| crystal | symmetry | system | method | remark | result |
|---|---|---|---|---|---|
| MoNi2 | P6/mmm, no. 191 | - | DFT-r2SCAN | - | a 4.069 Å; lattice parameter c 2.507 Å; density 9.853 g/cm^3; mean nearest-neighbor separation 2.402 Å |
| AgAl4CuSi2Sr2 | C2, no. 5 | - | PET-OMat-S (machine-learned potential) | - | volume 20 A^3/atom |
| Se4Si3 | C2/m, no. 12 | - | HSE12s+SOC | - | near-Fermi-level density of states (DOS, window half-width ≈ 0.2 eV) 0.266 states/eV per atom |
| GeRhV | F-43m, no. 216 | - | PBEsol+DMFT | - | long-time d-shell moment in the paramagnet (maximum over sites) 0.047 Bohr magnetons; largest unscreened (instantaneous) d-shell local moment 1.876 Bohr magnetons |
| LiCo2Si | Fm-3m | - | DFT-PBEsol | - | near-Fermi-level density of states (DOS, window half-width ≈ 0.2 eV) 0.590 states/eV per atom; average electron speed at the Fermi level 3.785 10⁵ m/s |
| AlAs2Ga3P2 | P3m1, no. 156 | - | PBEsol+D3(BJ) | doubtful: it includes the strain energy of another functional's geometry | formation enthalpy -0.3 eV atom⁻¹ |
| Cu2GeMgSe4 | I-42m, no. 121 | -1.5% uniaxial strain along [001] | DFT-PBEsol | - | volume 22 A^3/atom |
| AgGa3As2Se2 | P-4m2 | +1.2% biaxial strain in the (110) plane | CAM-B3LYP | - | volume 24 A^3/atom |